- alpha-quartz SiO2, As–C complex (As_Si–C_O), total spin moment of 1 μB in the 0 charge state and 0 μB in the -1 charge state: r²SCAN (remark: it has rearranged away from the named sites; such values missed their lab check) emission width at 0 K (electron capture at charge 0) 0.63 eV, emission width at 0 K (hole capture at charge -1) 0.63 eV
- InAl3P4 [P-43m, cubic], Cu-on-Al substitution, ordered alloy: r2SCAN with HSE06 band edges (remark: a charge may not be stable; this method missed its lab check) highest stable charge 1 e
- reaction Al(CH3CH(CH2)CH3)2(CH3)* → Al(CH3CH(CH2)CH3)2* + CH3* on Al-terminated D023-ZrAl3(110): optB88-vdW//rev-vdW-DF2 (remark: the same calculation in rev-vdW-DF2 missed its lab check) activation barrier from the adsorbed reactant 0.02 eV, energy of the transition state relative to the gas-phase reactant -1.44 eV
- InGaZnO4 [P2/m, monoclinic], Sn–W complex (Sn_In–W_In), ordered cations, on the In site with 6 O neighbours (mean 2.19 Å) and the In site with 6 O neighbours (mean 2.19 Å), spin 1 μB at q = +3 and 2 μB at q = +2, metastable configuration at q = +3: r²SCAN (remark: the pair isn't bound at some charges; such barriers missed their lab check, and real ones can be far lower) classical capture barrier from the configuration-coordinate curves (hole capture at charge +2) 0.10 eV
- amorphous Ga-Zn mixed oxide with a molar Ga-to-Zn ratio of 1:1, Ga atom (neighbours O at 1.87, 1.89, 1.92, 1.95 and 2.19 Å; nearest metal Zn at 2.85 Å; 4.44 Å from the defect) at an O vacancy holding one H (charge 0; as H on metal; the missing O was bonded to 2 Ga and 1 Zn; nearest metals Ga at 1.8 Å, Ga at 1.8 Å, Ga at 3.5 Å, Zn at 3.6 Å and Zn at 3.6 Å): r²SCAN (remark: not checked against measurements; a learned potential made the glass; this method's Ga and In couplings were 30 to 70% too small in two measured radicals; the isotropic part lacks core polarization; this form is never the stable one in HSE06) isotropic ⁶⁹Ga hyperfine coupling 52.1 MHz, principal ⁶⁹Ga hyperfine value (smallest in size) 50.9 MHz, principal ⁶⁹Ga hyperfine value (middle in size) 51.4 MHz, principal ⁶⁹Ga hyperfine value (largest in size) 54.1 MHz
- a free-standing (001) film of 6 cation layers cut from polar orthorhombic (Pca21) ZrO2, polar axis c, 1×2 cell, with 2 × (OH⁻ added on the positive face and H⁺ added on the negative face), doped with 2 Ga for Zr and 1 O vacancy per 53 Å² cell, dopants in the outermost cation layer at the polarization's positive face: r2SCAN on r2SCAN+rVV10 geometries (remark: not checked against measurements; includes a lasting rearrangement of the host) solution energy (taking up β-Ga2O3 and giving off monoclinic ZrO2) 0.151 eV per Ga
- AlSb (F-43m) with Zn replacing 3.12% of the Al atoms (5.4×10²⁰ cm⁻³), periodic doping, neutral charge state, lattice vectors held at pristine r2SCAN+rVV10 values, SOC off: HSE06 on r2SCAN geometries (remark: this method missed its lab check) optical effective mass (undoped host with as many holes in rigid bands) 0.413 m_e, unscreened plasma energy (undoped host with as many holes in rigid bands) 1.34 eV
- diamond-cubic Ge, substitutional Pd, total spin moment of 0 μB in the 0 charge state and 1 μB in the -1 charge state: HSE06 (remark: the spin is unsure; such values missed their lab check) emission width at 0 K (electron capture at charge 0) 0.06 eV
- bare monoclinic-phase ZrO2 (-111) substrate, Cl atom (bonded to Si) of intact adsorbed SiHCl3, adsorbed at a surface density of 0.75 × 10¹⁴ per cm²: PBEsol ΔSCF on r2SCAN+rVV10 geometries (remark: not checked against measurements; at best metastable, as a reacted form is lower) core-level Cl 2p3/2 binding-energy shift (relative to Cl bonded to Si in gaseous SiHCl3) -2.43 eV
- amorphous phase of In-Ga-Zn-O with 1:3:6 cation stoichiometry, O atom (bonded to 2 Ga and 2 Zn; 3.16 Å from the defect) at an O vacancy holding one H (charge +1; as H on metal; the missing O was bonded to 1 In, 1 Ga and 2 Zn; nearest metals Zn at 1.9 Å, Zn at 2.0 Å, Ga at 2.4 Å, In at 2.4 Å and Zn at 2.9 Å): HSE06 on r2SCAN geometries (remark: such values missed their lab check; a learned potential made the glass) quadrupole coupling C_Q of ¹⁷O 3.88 MHz
- 3C-SiC, Mn-on-Si substitution, 3C polytype, charge -1, spin 2, about Cs symmetry, nucleus: Mn with 4 C at 2.01 to 2.02 Å, part of the defect and with the most spin: DD-PBE0 on HSE06 geometries net spin on the atom (in its Voronoi cell) 3.632 electrons
- chlorine incorporated in place of oxygen in an amorphous In-Ga-O network (In-to-Ga ratio of 1 to 2), site average: DD-PBE0 + transition-state theory with r2SCAN prefactors (remark: a learned potential made the glass; not checked against measurements; a lower hop is often missed; one hop doesn't show how mobile it is) log10 of the lowest-barrier hop's rate per second (charge +1, Cl moves to another place, at 100 °C) -13.3, log10 of the lowest-barrier hop's rate per second (charge +1, Cl moves to another place, at 250 °C) -5.6, log10 of the lowest-barrier hop's rate per second (charge +1, Cl moves to another place, at 400 °C) -1.3
- SiH4 on the Si-terminated (10-12) surface of TaSi2 precovered with 15.7 F/nm², surface cell area 1.53 nm²: optB88-vdW//rev-vdW-DF2 (remark: the same calculation in rev-vdW-DF2 missed its lab check on clean surfaces; the surface itself rearranges; the layer rearranges into a lower form than its reference; an adsorbed state may be short-lived; it may split as it lands; the layer has a lower arrangement that the search missed; the search may have missed a lower arrangement of the layer; may include a further rebuilding of the surface) adsorption energy (negative if bound) -0.35 eV
- amorphous phase of In-Ga-Zn-O with 2:3:1 cation stoichiometry, In atom (bonded to 5 O and 1 H; to 6 O without the defect; 2.03 Å from the defect) at an O vacancy holding two H (charge 0; as two H on metals; the missing O was bonded to 1 In, 2 Ga and 1 Zn; nearest metals Ga at 2.0 Å, Ga at 2.2 Å, In at 2.3 Å, Zn at 2.8 Å and Ga at 3.4 Å): r²SCAN (remark: not checked against measurements; a learned potential made the glass; with the core hole its sign may differ) initial-state In 1s binding-energy shift (relative to its element's mean in the defect-free film) 0.21 eV, initial-state In 1s binding-energy shift (relative to the same atom without the defect) 0.45 eV
- fluorinated bixbyite In2O3(111), with 10.1 F per nm², etch step HCl(g) → Cl (on 1 In) + H (on 1 O) (HCl splitting its H-Cl bond, starting over In and O), 1.78 nm² cell: r2SCAN+rVV10 (remark: not checked against measurements; the surface has many forms, and lower ones may exist) adsorption energy before reaction (negative if bound) -0.47 eV, reaction energy (from the separated reactants to the product) -0.92 eV
- TiAl [P4/mmm], interstitial Br, most stable site, Br next to 2 Al and 4 Ti, host Al displaced off the lattice sites: r²SCAN (remark: run without spin, though r2SCAN would give the crystal moments) vibrational energy ħω of Br in the fixed host (lowest of three modes) 29 meV, vibrational energy ħω of Br in the fixed host (middle of three modes) 29 meV, vibrational energy ħω of Br in the fixed host (highest of three modes) 34 meV
- H interstitial near the Al2O3/In0.5Ga0.5As(110) interface, 8.0 Å into the In0.5Ga0.5As from interface 2, the lower (110) face of In0.5Ga0.5As against Al2O3, bonded to 1 As at charge +1, bonded to 1 Ga at charge -1, Fermi level at the VBM of In0.5Ga0.5As, against H2 molecules: HISS (remark: one site in one model; not checked against measurements) formation energy (charge +1) 0.55 eV, formation energy (charge 0) 1.80 eV, formation energy (charge -1) 2.37 eV
- amorphous Ga-Zn mixed oxide with a molar Ga-to-Zn ratio of 1:2, Ga atom (bonded to 4 O; 3.65 Å from the defect) at an O vacancy holding one H (charge +1; as H on metal; the missing O was bonded to 1 Ga and 2 Zn; nearest metals Ga at 1.8 Å, Zn at 1.9 Å, Zn at 2.6 Å, Zn at 3.4 Å and Ga at 3.4 Å): r²SCAN (remark: such values missed their lab check; a learned potential made the glass) quadrupole coupling C_Q of ⁷¹Ga 19.2 MHz, field-gradient asymmetry η 0.33
- pristine Ti(0001), ordered monolayer of the carboxylic acid C9H18O2 (R-COOH → RCOO* + ½ H2, R = octyl), surface density 5.39 molecules per nm², 2 in each cell: r2SCAN+rVV10 on rev-vdW-DF2 geometries (remark: not checked against measurements; r2SCAN+rVV10's magnetism here may be an artefact) work function of the uncoated surface 4.62 eV
- amorphous In-Ga oxide (In:Ga = 3:1), In atom (bonded to 6 O; 3.60 Å from the defect) at interstitial H (charge +1; as a hydroxyl; nearest metals In at 2.6 Å, In at 2.6 Å, In at 2.6 Å, In at 2.8 Å and In at 3.2 Å): r²SCAN (remark: such values missed their lab check, which had only other elements; a learned potential made the glass; includes a lasting rearrangement of the glass) quadrupole coupling C_Q of ¹¹⁵In 240 MHz, field-gradient asymmetry η 0.86
- reaction AlH3(N(CH3)3)* → AlH2(N(CH3)3)* + H* on Ir(111) precovered with 2.5 Me-amd per nm², 1.61 nm² cell, Me-amd: N,N'-dimethylacetamidinate: rev-vdW-DF2 (remark: this method missed its lab check on clean surfaces' barriers; it may split as it lands) activation barrier from the adsorbed reactant 0.32 eV
- HCOOH adsorbed on Mo(321) precovered with 10.8 F per nm², 1.11 nm² cell: rev-vdW-DF2 (remark: this method missed its lab check on clean surfaces) adsorption energy (negative if bound) -0.64 eV, change in adsorption energy from the clean surface (positive if weaker) 1.12 eV
- amorphous In-Zn mixed oxide with a molar In-to-Zn ratio of 2:1, O atom (bonded to 2 In and 1 Zn at 1.97 to 2.14 Å), defect-free, melt-quenched sample 6: r2SCAN with semicore states (remark: such values missed their lab check; a learned potential made the glass) quadrupole coupling C_Q of ¹⁷O 2.89 MHz
- NiSi [Pnma, orthorhombic], iodine trapped by the silicon vacancy, I adjacent to 6 Ni and 3 Si, including the cost of creating the vacancy, HI as I source with H2 as by-product, elemental reservoir for the removed Si: PBEsol on rescaled r2SCAN geometries (remark: not checked against measurements) solution energy (without zero-point energy) 3.85 eV, solution energy (with zero-point energy from r2SCAN) 3.88 eV